{"formula": "KMgCuS₂", "sg": "P2/c", "xc": "PBEsol", "formation energy [eV/atom]": -1.01}
{"formula": "Au₂AlBSe₄", "sg": "I-4", "xc": "HSE06", "formation energy [eV/atom]": -0.30}
{"formula": "PbCuF₄", "sg": "C2/m", "xc": "PBEsol", "formation energy [eV/atom]": -1.92}
{"formula": "CdPbHg₄Zn₂Te₈", "sg": "Cm", "xc": "PBEsol", "formation energy [eV/atom]": -0.20}
{"formula": "Lu3InC", "sg": "Pm-3m", "xc": "PET-MAD-S 1.6 (machine-learned potential)", "formation energy [eV/atom]": -0.72}
{"formula": "IrAlO₄", "sg": "Pmmn", "xc": "vdW-DF", "remark": "doubtful: it includes the strain energy of another functional's geometry", "formation energy [eV/atom]": -1.86}
{"formula": "Pt₂GeSi", "sg": "Pmc2₁", "xc": "PBEsol", "formation energy [eV/atom]": -0.61}
{"formula": "Sr₂HgGe", "sg": "Pm-3m", "xc": "LDA", "formation energy [eV/atom]": -0.61}
{"formula": "VNi", "sg": "I4₁/amd", "xc": "PBEsol", "formation energy [eV/atom]": -0.08}
{"formula": "TlAuSe", "sg": "P4/nmm", "xc": "r²SCAN+rVV10", "formation energy [eV/atom]": -0.10}
{"formula": "FeMn2Si2", "sg": "Immm", "xc": "r2SCAN", "formation energy [eV/atom]": -0.22}
{"formula": "CsGaBr6", "sg": "P1", "xc": "SCAN", "remark": "doubtful: it includes the strain energy of another functional's geometry", "formation energy [eV/atom]": -1.18}
{"formula": "PtCu8", "sg": "I4/mmm", "xc": "OFR2", "remark": "doubtful: it includes the strain energy of another functional's geometry", "formation energy [eV/atom]": -0.06}
{"formula": "Hf₂GeSiO₈", "sg": "I-4", "xc": "r2SCAN", "formation energy [eV/atom]": -3.18}
{"formula": "Au₄Cu₂Li₃", "sg": "C2/m", "xc": "SOGGA", "remark": "doubtful: it includes the strain energy of another functional's geometry", "formation energy [eV/atom]": -0.28}
{"formula": "Sr₂PtZn", "sg": "R3m", "xc": "HSE06", "formation energy [eV/atom]": -0.63}